{"formula": "monoclinic HfO2", "sg": "P21/c", "case": "Mg on Hf's site next to Sn on Hf's site, charge -2, atom: O with 2 Hf at 2.09 to 2.21 Å, 1 Sn at 2.12 Å and 1 Mg at 2.28 Å, 2.1 Å from the defect", "xc": "PBEsol ΔSCF on r²SCAN geometries", "remark": "such values missed their lab check", "O 1s BE shift referenced to the same crystallographic site in the pristine host [eV]": -0.73, "O 1s BE shift referenced to the mean over O sites in the pristine host [eV]": -0.50}